First-principles data

Q: What does a collision-limit estimate on ωB97M-V//PBE0-D3(BJ) give for the gas-phase reaction YCp3(OMe2) → YCp3 + Me2O (remark: not checked against measurements)?
A: The maximum possible log10 k∞ at 200 °C, k∞ in s⁻¹ is 11.8 and the maximum possible log10 k∞ at 300 °C, k∞ in s⁻¹ is 12.8.

Task: estimate the a collision-limit estimate on CCSD(T)//PBE0-D3(BJ) result for the gas-phase reaction ReCp(CO)2(PH3) → ReCp(CO)2 + PH3 (remark: not checked against measurements).
Answer: maximum possible log10 k∞ at 200 °C, k∞ in s⁻¹ -7.7, maximum possible log10 k∞ at 300 °C, k∞ in s⁻¹ -3.2 and maximum possible log10 k∞ at 400 °C, k∞ in s⁻¹ -0.1

Q: What does a collision-limit estimate on CCSD(T)//PBE0-D3(BJ) give for the gas-phase reaction [BaI2]2 → 2 BaI2 (remark: not checked against measurements)?
A: The maximum possible log10 k∞ at 200 °C, k∞ in s⁻¹ is -5.0, the maximum possible log10 k∞ at 300 °C, k∞ in s⁻¹ is -0.6 and the maximum possible log10 k∞ at 400 °C, k∞ in s⁻¹ is 2.5.

Task: estimate the a collision-limit estimate on ωB97M(2)//PBE0-D3(BJ) result for the gas-phase reaction ZnCl(NEt2) → Zn(NEt2) + Cl (remark: not checked against measurements).
Answer: maximum possible log10 k∞ at 200 °C, k∞ in s⁻¹ -33.0, maximum possible log10 k∞ at 300 °C, k∞ in s⁻¹ -24.2 and maximum possible log10 k∞ at 400 °C, k∞ in s⁻¹ -18.0

Q: What does a collision-limit estimate on CCSD(T)//PBE0-D3(BJ) give for the gas-phase reaction Zr(NH2)3(NMe2) → Zr(NH2)3 + NMe2 (remark: not checked against measurements)?
A: The maximum possible log10 k∞ at 200 °C, k∞ in s⁻¹ is -21.8, the maximum possible log10 k∞ at 300 °C, k∞ in s⁻¹ is -14.7 and the maximum possible log10 k∞ at 400 °C, k∞ in s⁻¹ is -9.7.

Q: What does a collision-limit estimate on ωB97M(2)//PBE0-D3(BJ) give for the gas-phase reaction GeCl3(OEt) → GeCl3 + OEt (remark: not checked against measurements)?
A: The maximum possible log10 k∞ at 200 °C, k∞ in s⁻¹ is -20.8, the maximum possible log10 k∞ at 300 °C, k∞ in s⁻¹ is -13.6 and the maximum possible log10 k∞ at 400 °C, k∞ in s⁻¹ is -8.6.

Task: estimate the a collision-limit estimate on ωB97M(2)//PBE0-D3(BJ) result for the gas-phase reaction CrCp2 → CrCp + Cp (remark: not checked against measurements; far from the other functionals; a ground state's spin is unsure).
Answer: maximum possible log10 k∞ at 200 °C, k∞ in s⁻¹ -29.6, maximum possible log10 k∞ at 300 °C, k∞ in s⁻¹ -20.8 and maximum possible log10 k∞ at 400 °C, k∞ in s⁻¹ -14.7

Q: What does a collision-limit estimate on r2SCAN-D4//PBE0-D3(BJ) give for the gas-phase reaction Mo(NEtMe)6 → Mo(NEtMe)5 + NEtMe (remark: not checked against measurements; the functionals disagree widely)?
A: The maximum possible log10 k∞ at 200 °C, k∞ in s⁻¹ is 5.8, the maximum possible log10 k∞ at 300 °C, k∞ in s⁻¹ is 8.7 and the maximum possible log10 k∞ at 400 °C, k∞ in s⁻¹ is 10.6.

Task: estimate the a collision-limit estimate on r2SCAN-D4//PBE0-D3(BJ) result for the gas-phase reaction AsH2(OEt) → AsH2 + OEt (remark: not checked against measurements).
Answer: maximum possible log10 k∞ at 200 °C, k∞ in s⁻¹ -8.9, maximum possible log10 k∞ at 300 °C, k∞ in s⁻¹ -4.0 and maximum possible log10 k∞ at 400 °C, k∞ in s⁻¹ -0.6

Q: What does a collision-limit estimate on PBE0-D3(BJ) give for the gas-phase reaction MoCl5(OiPr) → MoCl5 + OiPr (remark: not checked against measurements)?
A: The maximum possible log10 k∞ at 200 °C, k∞ in s⁻¹ is -1.2, the maximum possible log10 k∞ at 300 °C, k∞ in s⁻¹ is 2.4 and the maximum possible log10 k∞ at 400 °C, k∞ in s⁻¹ is 5.0.

Q: What does a collision-limit estimate on PBE0-D3(BJ) give for the gas-phase reaction SnHI3 → SnHI2 + I (remark: not checked against measurements)?
A: The maximum possible log10 k∞ at 200 °C, k∞ in s⁻¹ is -8.8, the maximum possible log10 k∞ at 300 °C, k∞ in s⁻¹ is -4.2 and the maximum possible log10 k∞ at 400 °C, k∞ in s⁻¹ is -1.0.

Q: What does a collision-limit estimate on r2SCAN-D4//PBE0-D3(BJ) give for the gas-phase reaction [BHMe2]2 → 2 BHMe2 (remark: not checked against measurements)?
A: The maximum possible log10 k∞ at 200 °C, k∞ in s⁻¹ is 8.5, the maximum possible log10 k∞ at 300 °C, k∞ in s⁻¹ is 10.5 and the maximum possible log10 k∞ at 400 °C, k∞ in s⁻¹ is 11.8.

Task: estimate the a collision-limit estimate on ωB97M(2)//PBE0-D3(BJ) result for the gas-phase reaction CoBr → Co + Br (remark: not checked against measurements).
Answer: maximum possible log10 k∞ at 200 °C, k∞ in s⁻¹ -19.5, maximum possible log10 k∞ at 300 °C, k∞ in s⁻¹ -13.5 and maximum possible log10 k∞ at 400 °C, k∞ in s⁻¹ -9.3

Task: estimate the a collision-limit estimate on ωB97M(2)//PBE0-D3(BJ) result for the gas-phase reaction GaF3(OMe2) → GaF3 + Me2O (remark: not checked against measurements).
Answer: maximum possible log10 k∞ at 200 °C, k∞ in s⁻¹ 3.5, maximum possible log10 k∞ at 300 °C, k∞ in s⁻¹ 6.0 and maximum possible log10 k∞ at 400 °C, k∞ in s⁻¹ 7.6

Task: estimate the a collision-limit estimate on ωB97M(2)//PBE0-D3(BJ) result for the gas-phase reaction Ti(NMe2)2(OH)2 → Ti(NMe2)(OH)2 + NMe2 (remark: not checked against measurements).
Answer: maximum possible log10 k∞ at 200 °C, k∞ in s⁻¹ -14.4, maximum possible log10 k∞ at 300 °C, k∞ in s⁻¹ -8.5 and maximum possible log10 k∞ at 400 °C, k∞ in s⁻¹ -4.3

Task: estimate the a collision-limit estimate on CCSD(T)//PBE0-D3(BJ) result for the gas-phase reaction [InCl2(NEt2)]2 → 2 InCl2(NEt2) (remark: not checked against measurements).
Answer: maximum possible log10 k∞ at 200 °C, k∞ in s⁻¹ -6.9, maximum possible log10 k∞ at 300 °C, k∞ in s⁻¹ -1.9 and maximum possible log10 k∞ at 400 °C, k∞ in s⁻¹ 1.6

Task: estimate the a collision-limit estimate on PBE0-D3(BJ) result for the gas-phase reaction BH2(NMe2) → BH(NMe2) + H (remark: not checked against measurements).
Answer: maximum possible log10 k∞ at 200 °C, k∞ in s⁻¹ -29.9, maximum possible log10 k∞ at 300 °C, k∞ in s⁻¹ -21.7 and maximum possible log10 k∞ at 400 °C, k∞ in s⁻¹ -15.9

Task: estimate the a collision-limit estimate on r2SCAN-D4//PBE0-D3(BJ) result for the gas-phase reaction ZnCl(iPr-amd) → ZnCl + iPr-amd (iPr-amd: N,N'-diisopropylacetamidinato) (remark: not checked against measurements).
Answer: maximum possible log10 k∞ at 200 °C, k∞ in s⁻¹ -19.5, maximum possible log10 k∞ at 300 °C, k∞ in s⁻¹ -12.8 and maximum possible log10 k∞ at 400 °C, k∞ in s⁻¹ -8.0

Q: What does a collision-limit estimate on PBE0-D3(BJ) give for the gas-phase reaction Ag(acnac) → Ag + acnac (acnac: 4-methylamino-3-penten-2-onato) (remark: not checked against measurements)?
A: The maximum possible log10 k∞ at 200 °C, k∞ in s⁻¹ is -5.2, the maximum possible log10 k∞ at 300 °C, k∞ in s⁻¹ is -1.3 and the maximum possible log10 k∞ at 400 °C, k∞ in s⁻¹ is 1.4.

Q: What does a collision-limit estimate on CCSD(T)//PBE0-D3(BJ) give for the gas-phase reaction SnEtCl3 → SnCl3 + Et (remark: not checked against measurements)?
A: The maximum possible log10 k∞ at 200 °C, k∞ in s⁻¹ is -11.2, the maximum possible log10 k∞ at 300 °C, k∞ in s⁻¹ is -5.8 and the maximum possible log10 k∞ at 400 °C, k∞ in s⁻¹ is -2.0.

Q: What does a collision-limit estimate on ωB97M(2)//PBE0-D3(BJ) give for the gas-phase reaction SiCl3(dmp) → SiCl3 + dmp (dmp: 3-dimethylaminopropyl) (remark: not checked against measurements)?
A: The maximum possible log10 k∞ at 200 °C, k∞ in s⁻¹ is -22.6, the maximum possible log10 k∞ at 300 °C, k∞ in s⁻¹ is -15.0 and the maximum possible log10 k∞ at 400 °C, k∞ in s⁻¹ is -9.6.

Task: estimate the a collision-limit estimate on ωB97M-V//PBE0-D3(BJ) result for the gas-phase reaction [Mg(SH)2]2 → 2 Mg(SH)2 (remark: not checked against measurements).
Answer: maximum possible log10 k∞ at 200 °C, k∞ in s⁻¹ -0.6, maximum possible log10 k∞ at 300 °C, k∞ in s⁻¹ 2.7 and maximum possible log10 k∞ at 400 °C, k∞ in s⁻¹ 5.1

Task: estimate the a collision-limit estimate on r2SCAN-D4//PBE0-D3(BJ) result for the gas-phase reaction GeCl3(NEt2) → GeCl2(NEt2) + Cl (remark: not checked against measurements).
Answer: maximum possible log10 k∞ at 200 °C, k∞ in s⁻¹ -21.2, maximum possible log10 k∞ at 300 °C, k∞ in s⁻¹ -14.5 and maximum possible log10 k∞ at 400 °C, k∞ in s⁻¹ -9.8

Task: estimate the a collision-limit estimate on PBE0-D3(BJ) result for the gas-phase reaction SnF4(NMe3) → SnF4 + NMe3 (remark: not checked against measurements).
Answer: maximum possible log10 k∞ at 200 °C, k∞ in s⁻¹ 3.9, maximum possible log10 k∞ at 300 °C, k∞ in s⁻¹ 6.5 and maximum possible log10 k∞ at 400 °C, k∞ in s⁻¹ 8.2